{"compound": "gas-phase reaction SiI2 → SiI + I", "method": "ωB97M(2)//PBE0-D3(BJ)", "bond-breaking enthalpy at 298 K [kJ mol⁻¹]": 273.3}
{"compound": "gas-phase reaction Ti(iBu)4 → Ti(iBu)3 + iBu", "method": "PBE0-D3(BJ)", "bond-breaking enthalpy at 298 K [kJ mol⁻¹]": 243.6, "reaction entropy at 298 K and 1 bar [J/(mol K)]": 211}
{"compound": "gas-phase reaction TeMe(iPr) → TeMe + iPr", "method": "PBE0-D3(BJ)", "remark": "spin-orbit coupling is treated only roughly", "bond-breaking enthalpy at 298 K [kJ mol⁻¹]": 195.1, "reaction entropy at 298 K and 1 bar [J/(mol K)]": 172}
{"compound": "gas-phase reaction Zn(OSiMe3)2 → Zn(OSiMe3) + OSiMe3", "method": "ωB97M(2)//PBE0-D3(BJ)", "remark": "not checked against measurements", "bond-breaking enthalpy at 298 K [kJ mol⁻¹]": 436.0}
{"compound": "the gas-phase reaction InMe2(tBu) → InMe2 + tBu", "method": "ωB97M(2)//PBE0-D3(BJ)", "remark": "not checked against measurements", "bond-breaking enthalpy at 298 K [kJ mol⁻¹]": 222.1}
{"compound": "gas-phase reaction Ga(NCO)3 → Ga(NCO)2 + NCO", "method": "ωB97M-V//PBE0-D3(BJ)", "remark": "not checked against measurements", "bond-breaking enthalpy at 298 K [kJ mol⁻¹]": 407.0, "G(products) − G(reactants) at 298 K and 1 bar [kJ mol⁻¹]": 357, "G(products) − G(reactants) at 500 K and 1 bar [kJ mol⁻¹]": 321, "G(products) − G(reactants) at 700 K and 1 bar [kJ mol⁻¹]": 285}
{"compound": "gas-phase reaction BMe2(NHtBu) → BMe2 + NHtBu", "method": "r2SCAN-D4//PBE0-D3(BJ)", "remark": "not checked against measurements", "bond-breaking enthalpy at 298 K [kJ mol⁻¹]": 500.5}
{"compound": "gas-phase reaction SnH3(iBu) → SnH3 + iBu", "method": "CCSD(T)//PBE0-D3(BJ)", "bond-breaking enthalpy at 298 K [kJ mol⁻¹]": 277.7}
{"compound": "the gas-phase reaction In(OAc) → In + OAc", "method": "ωB97M(2)//PBE0-D3(BJ)", "remark": "not checked against measurements; spin-orbit coupling is treated only roughly", "bond-breaking enthalpy at 298 K [kJ mol⁻¹]": 427.8}
{"compound": "gas-phase reaction BH2(SMe) → BH2 + SMe", "method": "ωB97M-V//PBE0-D3(BJ)", "remark": "not checked against measurements", "bond-breaking enthalpy at 298 K [kJ mol⁻¹]": 470.9, "G(products) − G(reactants) at 298 K and 1 bar [kJ mol⁻¹]": 425, "G(products) − G(reactants) at 500 K and 1 bar [kJ mol⁻¹]": 393, "G(products) − G(reactants) at 700 K and 1 bar [kJ mol⁻¹]": 360}
{"compound": "the gas-phase reaction HfEt(NMe2)3 → HfEt(NMe2)2 + NMe2", "method": "r2SCAN-D4//PBE0-D3(BJ)", "remark": "not checked against measurements", "bond-breaking enthalpy at 298 K [kJ mol⁻¹]": 375.7}
{"compound": "the gas-phase reaction TaCl2(NH2)3 → TaCl2(NH2)2 + NH2", "method": "ωB97M(2)//PBE0-D3(BJ)", "remark": "not checked against measurements", "bond-breaking enthalpy at 298 K [kJ mol⁻¹]": 360.1}
{"compound": "gas-phase reaction AuMe(C2H4) → AuMe + C2H4", "method": "ωB97M(2)//PBE0-D3(BJ)", "remark": "this method missed its lab check", "bond-breaking enthalpy at 298 K [kJ mol⁻¹]": 121.9}
{"compound": "the gas-phase reaction Sc(dmamp)3 → Sc(dmamp)2 + dmamp", "system": "dmamp: 1-dimethylamino-2-methyl-2-propoxo", "method": "PBE0-D3(BJ)", "remark": "not checked against measurements; the functionals disagree widely", "bond-breaking enthalpy at 298 K [kJ mol⁻¹]": 497.2, "reaction entropy at 298 K and 1 bar [J/(mol K)]": 241}
{"compound": "gas-phase reaction In(dmap)3 → In(dmap)2 + dmap", "system": "dmap: 1-dimethylamino-2-propoxo", "method": "PBE0-D3(BJ)", "remark": "not checked against measurements", "bond-breaking enthalpy at 298 K [kJ mol⁻¹]": 318.8, "reaction entropy at 298 K and 1 bar [J/(mol K)]": 228}
{"compound": "gas-phase reaction AlEt3(C2H4) → AlEt3 + C2H4", "method": "PBE0-D3(BJ)", "remark": "this method missed its lab check; a ligand is only loosely held", "bond-breaking enthalpy at 298 K [kJ mol⁻¹]": 38.3, "reaction entropy at 298 K and 1 bar [J/(mol K)]": 147}
{"compound": "gas-phase reaction InH2(NCO) → InH2 + NCO", "method": "ωB97M(2)//PBE0-D3(BJ)", "remark": "not checked against measurements", "bond-breaking enthalpy at 298 K [kJ mol⁻¹]": 401.9}
{"compound": "gas-phase reaction ZnCl(NMe2) → Zn(NMe2) + Cl", "method": "CCSD(T)//PBE0-D3(BJ)", "bond-breaking enthalpy at 298 K [kJ mol⁻¹]": 448.9}
{"compound": "gas-phase reaction SbMe2(iPr) → SbMe2 + iPr", "method": "CCSD(T)//PBE0-D3(BJ)", "bond-breaking enthalpy at 298 K [kJ mol⁻¹]": 229.5}
{"compound": "gas-phase reaction AsBr3 → AsBr2 + Br", "method": "CCSD(T)//PBE0-D3(BJ)", "bond-breaking enthalpy at 298 K [kJ mol⁻¹]": 239.8}
{"compound": "gas-phase reaction ZnCl(NCO) → ZnCl + NCO", "method": "ωB97M(2)//PBE0-D3(BJ)", "remark": "not checked against measurements", "bond-breaking enthalpy at 298 K [kJ mol⁻¹]": 423.4}
{"compound": "gas-phase reaction Ti(NMe2)4(SMe2) → Ti(NMe2)4 + Me2S", "method": "ωB97M(2)//PBE0-D3(BJ)", "remark": "not checked against measurements; a ligand is only loosely held", "bond-breaking enthalpy at 298 K [kJ mol⁻¹]": 17.4}
{"compound": "gas-phase reaction Ta(NtBu)Me3 → Ta(NtBu)Me2 + Me", "method": "r2SCAN-D4//PBE0-D3(BJ)", "bond-breaking enthalpy at 298 K [kJ mol⁻¹]": 320.6}
{"compound": "gas-phase reaction BiCl3 → BiCl2 + Cl", "method": "r2SCAN-D4//PBE0-D3(BJ)", "remark": "not checked against measurements", "bond-breaking enthalpy at 298 K [kJ mol⁻¹]": 304.6}
{"compound": "gas-phase reaction Ag(tfac) → Ag + tfac", "system": "tfac: trifluoroacetylacetonato", "method": "CCSD(T)//PBE0-D3(BJ)", "remark": "not checked against measurements", "bond-breaking enthalpy at 298 K [kJ mol⁻¹]": 253.7}
{"compound": "gas-phase reaction Ni(PF3)3 → Ni(PF3)2 + PF3", "method": "PBE0-D3(BJ)", "remark": "this method missed its lab check", "bond-breaking enthalpy at 298 K [kJ mol⁻¹]": 152.1, "reaction entropy at 298 K and 1 bar [J/(mol K)]": 147}
{"compound": "gas-phase reaction Ru(CO)4(NMe3) → Ru(CO)3(NMe3) + CO", "method": "PBE0-D3(BJ)", "remark": "this method missed its lab check", "bond-breaking enthalpy at 298 K [kJ mol⁻¹]": 125.1, "reaction entropy at 298 K and 1 bar [J/(mol K)]": 168}
{"compound": "gas-phase reaction BMe(OH)2 → B(OH)2 + Me", "method": "ωB97M(2)//PBE0-D3(BJ)", "remark": "not checked against measurements", "bond-breaking enthalpy at 298 K [kJ mol⁻¹]": 445.0}
{"compound": "gas-phase reaction GaCl2(OH) → GaCl2 + OH", "method": "r2SCAN-D4//PBE0-D3(BJ)", "remark": "not checked against measurements", "bond-breaking enthalpy at 298 K [kJ mol⁻¹]": 400.2}
{"compound": "gas-phase reaction NiCl2(SMe2) → NiCl2 + Me2S", "method": "ωB97M-V//PBE0-D3(BJ)", "remark": "this method missed its lab check", "bond-breaking enthalpy at 298 K [kJ mol⁻¹]": 105.1, "G(products) − G(reactants) at 298 K and 1 bar [kJ mol⁻¹]": 66, "G(products) − G(reactants) at 500 K and 1 bar [kJ mol⁻¹]": 38, "G(products) − G(reactants) at 700 K and 1 bar [kJ mol⁻¹]": 11}
{"compound": "gas-phase reaction BMe2(hmds) → BMe2 + hmds", "system": "hmds: bis(trimethylsilyl)amido", "method": "CCSD(T)//PBE0-D3(BJ)", "remark": "not checked against measurements", "bond-breaking enthalpy at 298 K [kJ mol⁻¹]": 539.2}
{"compound": "gas-phase reaction Sn(iPr)4 → Sn(iPr)3 + iPr", "method": "ωB97M-V//PBE0-D3(BJ)", "bond-breaking enthalpy at 298 K [kJ mol⁻¹]": 256.6, "G(products) − G(reactants) at 298 K and 1 bar [kJ mol⁻¹]": 195, "G(products) − G(reactants) at 500 K and 1 bar [kJ mol⁻¹]": 152, "G(products) − G(reactants) at 700 K and 1 bar [kJ mol⁻¹]": 109}